Task: estimate the HSE06 on r2SCAN geometries result for an O vacancy holding one H (charge 0; with one electron trapped on metals) in amorphous In-Ga oxide (In:Ga = 1:2) (remark: not checked against measurements; a learned potential made the glass; such forms are almost never the stable ones; some sites may ionize in a larger cell; some sites have a separate and much higher structure than the next lower charge's).
Answer: standard deviation of the whole ESR pattern from In, Ga and H hyperfine splittings (mean over 22 sites) 292.6 mT, standard deviation of the whole ESR pattern from In, Ga and H hyperfine splittings (lowest of 22 sites) 73.4 mT, standard deviation of the whole ESR pattern from In, Ga and H hyperfine splittings (highest of 22 sites) 937.1 mT and scatter (1σ) of the standard deviation of the whole ESR pattern from In, Ga and H hyperfine splittings (over 22 sites) 266.3 mT

Task: estimate the r2SCAN meta-GGA result for cleavage through a sheet of Zr on Mo sites in the (100) plane of Mo (Im-3m) (2.52 Zr per nm² or 1 per 4 primitive cells of the plane, neutral cell, cut between atomic planes 1.58 Å apart) (remark: r2SCAN probably overstates the clean faces' magnetism).
Answer: rigid separation energy (at a rigid opening of 0.25 Å) 0.422 J/m², rigid separation energy (at a rigid opening of 0.45 Å) 1.106 J/m², rigid separation energy (at a rigid opening of 0.65 Å) 1.891 J/m², rigid separation energy (at a rigid opening of 0.9 Å) 2.856 J/m², rigid separation energy (at a rigid opening of 1.4 Å) 4.431 J/m² and rigid separation energy (at a rigid opening of 2.2 Å) 5.921 J/m²

Q: What does r2SCAN meta-GGA give for near-interface oxygen vacancy in a-Y2O3/a-SiO2 (2.7 Å from interface 1 in a-Y2O3, coordinated by 4 Y) (remark: one site in one model; a metastable level in HSE06; the glass itself may hold the carrier; the defect moves or rebonds away from this site; a nearby site is lower; a lower state of another sort isn't counted; a lower structure may be missing; the same calculation in HSE06 missed its lab check)?
A: The transition level above valence band of amorphous Y2O3 (+2/+1) is 3.65 eV.

Task: estimate the rev-vdW-DF2 result for the band of the scissor of SiH2 bonded to two O (one mode per cell) at the reacting site after the step O-H* + O-SiH2(NEt2)* → (O)2SiH2* + HNEt2 (earlier: SiH2(NEt2)2 binds at O-H and loses NEt2 as HNEt2) on amorphous InGaZnO4 surface carrying 6.9 × 10¹⁴ OH/cm² (slab model with a cell area of 1.2 nm²) (remark: such values missed their lab check in r2SCAN+rVV10; one small patch, and a learned potential made the glass; the product may have lower forms).
Answer: harmonic wavenumber 961 cm-1

Q: What does r2SCAN+rVV10 on rescaled r2SCAN geometries give for Cl trapped at a vacancy of N in Ti2AlN (P63/mmc) (Cl next to 6 Ti, including the vacancy's formation, Cl taken from Cl2 gas, removed N referred to the pure element) (remark: not checked against measurements)?
A: The solution energy (without zero-point energy) is 4.43 eV and the solution energy (with zero-point energy from r2SCAN) is 4.49 eV.

Q: What does ωB97M-V//ωB97X-D3(BJ) give for the reactant complex of the gas-phase protolysis Ru(OH)F4 + H2O → Ru(OH)2F3 + HF (quartet) (remark: not checked against measurements)?
A: The enthalpy at 298 K relative to the separated reactants is -118.3 kJ/mol.

Q: What does HSE06 ΔSCF on r2SCAN+rVV10 geometries give for an F atom (in F4Mo; bonded to Mo, and to 2 Hf of the surface) of reacted MoF6 (split into F4Mo (on Hf and O) and 2 × F (on Hf)) on clean monoclinic HfO2(001) surface (coverage = 0.95/nm2) (remark: not checked against measurements; the surface is metastable, as it has a lower form; other products may be lower)?
A: The core-level F 1s binding-energy shift (relative to F bonded to Mo in gaseous MoF6) is -1.66 eV.

Task: estimate the r2SCAN meta-GGA result for Be on Al's site next to Zr on Al's site in wurtzite AlN (P63mc) (charge +1, C1 symmetry, atom: the defect's Be, with 3 N as neighbours).
Answer: single-atom (Einstein) wavenumber (stiffest axis, with all other atoms held) 687 cm-1, single-atom (Einstein) wavenumber (middle axis, with all other atoms held) 631 cm-1 and single-atom (Einstein) wavenumber (softest axis, with all other atoms held) 449 cm-1

Task: estimate the HSE06 ΔSCF on r2SCAN+rVV10 geometries result for a C atom (bonded to 3 H and Al; C-Al 1.98 Å) of intact adsorbed AlMe2Cl on β-Si3N4(10-10) with 4.5 NH2 and 4.5 NH per nm² (coverage 0.76 per nm²) (remark: its lab check passed, but had no case like this).
Answer: core-level C 1s binding energy (from the vacuum level of the adsorbate-free surface, calibrated to one measured line) 287.80 eV

Task: estimate the RPBE at r2SCAN's lattice result for substitutional Si next to substitutional N in cubic carbon (C) (Fd-3m, cubic) (charge -1, Cs symmetry, local vibrational mode: the 2nd highest of 2).
Answer: harmonic wavenumber 1363 cm-1

Q: What does binary-encounter-Bethe (BEB) theory on G0W0 levels//ωB97X-D3(BJ) give for gaseous CH2FO (name: fluoromethoxy radical) (remark: not checked against measurements)?
A: The total electron-impact ionization cross section at 200 eV is 4.54 Å², the total electron-impact ionization cross section at 500 eV is 2.90 Å² and the total electron-impact ionization cross section at 1000 eV is 1.82 Å².

Q: What does HISS give for an O vacancy near the interface of GeO2 on Ge(110) (2.0 Å into the amorphous GeO2 from interface 1, at a site bonded to 2 Ge) (remark: one site in one model; shallow levels aren't counted)?
A: The stable charge across the gap of Ge is 0.00 e.